First-principles data

HfN4Zr2 (Cmcm) was studied in DFT (r2SCAN), where its calculated Kane energy parameter of the lowest vertical band-to-band transition equals 0.01 eV.
Within r2SCAN+DMFT at 600 K, paramagnetic, with an assumed rate for phonons, CrO4W (Cmmm) (remark: with mostly assumed scattering) is found to have a ρ_DMFT(600 K) of 88 μΩ-cm and a DFT+DMFT thermopower S(600 K) of 40 uV/K.